{"compound": "SnGe4C", "space_group": "#8", "method": "DFT-r2SCAN", "calculated band gap [eV]": 0.00}
{"compound": "In6Ga2Te5SeS2", "space_group": "Cm", "method": "MACE-MPA-0+D3(BJ) (machine-learned potential)", "energy of formation [eV/atom]": -0.37}
{"compound": "Pd2NiAu", "space_group": "#123", "system": "(110) surface, film thickness 5.9 Å", "method": "HSE12", "remark": "doubtful: the cells may be in different spin or electronic states, so their differences needn't come from the stated change", "density of states within about 0.2 eV of the Fermi level [states/eV per atom]": 0.231, "spin polarisation near the Fermi level [%]": -11.03}
{"compound": "Ag2Ga2SSe3", "space_group": "#5", "system": "(100) surface, film thickness 16.3 Å", "method": "r²SCAN+D3(BJ)", "electron affinity [eV]": 4.79}
{"compound": "Ti3N4", "space_group": "#62", "method": "DFT-HSE06", "calculated band gap [eV]": 0.94, "measured": "Ti3N4 (phase not stated): optical gap 0.93 eV"}
{"compound": "Ca2MnI6", "space_group": "#162", "system": "free-standing 2D crystal, thickness 1 layer", "method": "rVV10", "ionization energy [eV]": 6.07}
{"compound": "CuHfP2", "space_group": "#129", "method": "DFT-PBEsol", "elastic constant C33 [GPa]": 230.8, "elastic constant C44 [GPa]": 69.33, "Poisson's ratio (Hill average)": 0.293, "longitudinal speed of sound in a polycrystal [km/s]": 5.368, "transverse speed of sound in a polycrystal [km/s]": 2.903, "elastic Debye temperature [K]": 396.5}
{"compound": "Hf3Ta2S2Se8", "space_group": "#8", "method": "MS-PBEl", "density of states within about 0.4 eV of the Fermi level [states/eV per atom]": 0.290}
{"compound": "Pb5Se2Te3", "space_group": "#71", "method": "CHGNet 0.3.0 (machine-learned potential)", "volume [Å³/atom]": 33.4}
{"compound": "La2InGe", "space_group": "Amm2", "system": "(010) surface, 13.9 Å film", "method": "DFT-PBEsol", "surface energy [J/m2]": 1.10}
{"compound": "RhCo3", "space_group": "#221", "system": "(311) surface, film thickness 6.5 Å", "method": "DFT-r2SCAN", "net moment [μB/atom]": 1.75}
{"compound": "Re2SSe3", "space_group": "#2", "method": "r²SCAN+D3(BJ)", "lattice constant a [Å]": 6.559, "lattice constant b [Å]": 6.615, "lattice constant c [Å]": 6.696}